Calculated properties

DFT (r2SCAN) gives Y3Au7Sn3 (space group P6_3/m, No. 176) a width of hyperbolic range of 0.00 eV and a mean interband ε2 from 800 to 2500 nm of 38.
DFT (r2SCAN) predicts that SrNi6As2 (space group P4/mmm, No. 123) has a width of hyperbolic range of 0.00 eV and a mean interband ε2 from 800 to 2500 nm of 39.
DFT (r2SCAN) predicts that Au2GeBi (space group Pmmn, No. 59) has a width of hyperbolic range of 0.00 eV and a mean interband ε2 from 800 to 2500 nm of 47.
DFT (r2SCAN) predicts that CaNi4SbAs2 (space group P4/mmm) has a width of hyperbolic range of 0.00 eV and a mean interband ε2 from 800 to 2500 nm of 24.
DFT (r2SCAN) predicts that Fe2NiPd (space group I4/mmm, No. 139) has a width of hyperbolic range of 0.00 eV and a mean interband ε2 from 800 to 2500 nm of 16.
DFT (r2SCAN) predicts that Mg2Ni4C (space group I4_1/amd, No. 141) has a width of hyperbolic range of 0.00 eV and a mean interband ε2 from 800 to 2500 nm of 41.
DFT (r2SCAN) predicts that TiW7 (space group R-3m) has a width of hyperbolic range of 0.00 eV and a mean interband ε2 from 800 to 2500 nm of 39.
r²SCAN+rVV10 predicts that Bi4As3 (space group R-3m, No. 166) has a width of hyperbolic range of 0.00 eV and a mean interband ε2 from 800 to 2500 nm of 90.
DFT (r2SCAN) gives MgPd4Zn2Sn (space group P4/mmm, No. 123) a width of hyperbolic range of 0.00 eV and a mean interband ε2 from 800 to 2500 nm of 21.
DFT (r2SCAN) gives Nb4MoRu (space group P4/mmm, No. 123) a width of hyperbolic range of 0.00 eV and a mean interband ε2 from 800 to 2500 nm of 51.
DFT (r2SCAN) predicts that BiHfSnO6 (space group P4_2nm, No. 102) has a width of hyperbolic range of 0.90 eV and a mean interband ε2 from 800 to 2500 nm of 0.07.
DFT (r2SCAN) predicts that Au6GeBi2 (space group P-3m1, No. 164) has a width of hyperbolic range of 0.00 eV and a mean interband ε2 from 800 to 2500 nm of 51.
DFT (r2SCAN) gives Ba2Au3GaGe4 (space group P-4m2) a width of hyperbolic range of 0.00 eV and a mean interband ε2 from 800 to 2500 nm of 30.
DFT (r2SCAN) predicts that SrPt6Ga4 (space group P-6m2) has a width of hyperbolic range of 0.00 eV and a mean interband ε2 from 800 to 2500 nm of 37.
DFT (r2SCAN) gives Sc3Zr8 (space group C2/m, No. 12) a width of hyperbolic range of 0.00 eV and a mean interband ε2 from 800 to 2500 nm of 45.
DFT (r2SCAN) gives SrY2Pd3 (space group P4/mmm, No. 123) a width of hyperbolic range of 0.00 eV and a mean interband ε2 from 800 to 2500 nm of 15.